Formula	Functional	Remark	Log10 of the desorption rate constant in s⁻¹ (200 °C)	Log10 of the desorption rate constant in s⁻¹ (300 °C)	Log10 of the desorption rate constant in s⁻¹ (400 °C)
H2O* on Ru(10-15)	detailed balance with unit sticking on RPBE//rev-vdW-DF2	the same calculation in rev-vdW-DF2 missed its lab check on binding energies	11.2	11.8	12.2
Br(ads) as an atomic adsorbate on Si-terminated TaSi2(10-12)	detailed balance with unit sticking on r²SCAN+rVV10//rev-vdW-DF2	the same calculation in rev-vdW-DF2 missed its lab check on binding energies	-20.3	-14.3	-10.1
cyclo[C(CH3)CH2CH2CH2CH] adsorbed on Ir(211)	detailed balance with unit sticking on RPBE//rev-vdW-DF2	the same calculation in rev-vdW-DF2 missed its lab check on binding energies	9.1	10.6	11.7
SiCl3I/t-MoSi2(112) (Si-terminated)	detailed balance with unit sticking on r²SCAN+rVV10//rev-vdW-DF2	the same calculation in rev-vdW-DF2 missed its lab check on binding energies	11.6	12.4	13.0
BH2Cl adsorbed on Mo(321)	detailed balance with unit sticking on rev-vdW-DF2	this method missed its lab check on binding energies; some starts fell apart, so it may be short-lived	-10.8	-5.9	-2.6
Al(CH3CH(CH2)CH3)Cl2 adsorbed at the Al/Co-terminated (110) face of CoAl	detailed balance with unit sticking on optB88-vdW//rev-vdW-DF2	the same calculation in rev-vdW-DF2 missed its lab check on binding energies; some starts fell apart, so it may be short-lived	-3.7	0.0	2.6
SiClI3 adsorbed on Si-terminated MnP-type RhSi(011) (axes b < a < c)	detailed balance with unit sticking on optB88-vdW//rev-vdW-DF2	the same calculation in rev-vdW-DF2 missed its lab check on binding energies; some starts fell apart, so it may be short-lived	6.5	8.2	9.4
H2O2* on Ni(111)	detailed balance with unit sticking on optB88-vdW//rev-vdW-DF2	the same calculation in rev-vdW-DF2 missed its lab check on binding energies	9.4	10.4	11.0
C2H6 adsorbed on Ru/Si-terminated CsCl-type RuSi(110)	detailed balance with unit sticking on r²SCAN+rVV10//rev-vdW-DF2	the same calculation in rev-vdW-DF2 missed its lab check on binding energies	11.3	11.7	12.0
c-[CH(CH2CH3)CH2CH2CH2CH2] adsorbed on NiSi2(111) with Si termination	detailed balance with unit sticking on rev-vdW-DF2	this method missed its lab check on binding energies	11.5	12.4	12.9
Ti(CH3CH(CH3)O)4 adsorbed on Si-terminated C54-TiSi2(111)	detailed balance with unit sticking on r²SCAN+rVV10//rev-vdW-DF2	the same calculation in rev-vdW-DF2 missed its lab check on binding energies	0.8	4.3	6.8
CH3CH2CH3 on Si-terminated NbSi2(10-12)	detailed balance with unit sticking on rev-vdW-DF2	this method missed its lab check on binding energies	12.1	12.5	12.8
CH2CHCHCH2 adsorbed on Al-terminated θ-CuAl2(001)	detailed balance with unit sticking on RPBE//rev-vdW-DF2	the same calculation in rev-vdW-DF2 missed its lab check on binding energies	9.3	11.0	12.1
cyclo[C(CH2CH3)(SiI3)CHCHCHCH] adsorbed on Si-terminated CoSi2(111)	detailed balance with unit sticking on rev-vdW-DF2	this method missed its lab check on binding energies	10.6	11.9	12.8
AlH2Cl* on Cu(111)	detailed balance with unit sticking on r²SCAN+rVV10//rev-vdW-DF2	the same calculation in rev-vdW-DF2 missed its lab check on binding energies	-5.2	-1.4	1.2
SiCl3I adsorbed on Ni-terminated δ-Ni2Si(100) (axes b < a < c)	detailed balance with unit sticking on optB88-vdW//rev-vdW-DF2	the same calculation in rev-vdW-DF2 missed its lab check on binding energies	3.4	5.7	7.3